Formula & Case & Functional & Remark & Result \\
\hline
bare Ru(0001) & reaction [C3H7O]* + HfCp(NMe2)3 → NMe2* + [C3H7O]Hf(C5H5)(NMe2)2 (HfCp(NMe2)3 = (cyclopentadienyl)tris(dimethylamido)hafnium) at a full inhibitor layer of isopropanol (bound by iPrOH → C3H7O* + ½ H2; 3.8 per nm²), 1.57 nm² cell & rev-vdW-DF2//r²SCAN+rVV10 & not checked against measurements & E(adsorbed products) − E(separated reactants) -0.73 eV \\
conversion of surface-bound MoCl$_5$ and SiH$_3$ into surface-bound MoCl$_4$ and SiH$_3$Cl on Mo(321) & - & RPBE//rev-vdW-DF2 & this method puts whole depositions too far uphill & Δ$_r$E for separately adsorbed species 0.56 eV \\